Crystal, Case, Functional, Mean net Bader charge of Nb [e], Mean net Bader charge of Zr [e], Mean net Bader charge of O [e], Mean net Bader charge of N [e]
monoclinic (P21/c) ZrO2 where Nb occupies 12.5% of the cation sites and N occupies 6.25% of the anion sites, "fully relaxed, single Zr28Nb4O60N4 SQS", r2SCAN+rVV10, 2.76, 2.67, -1.33, -1.56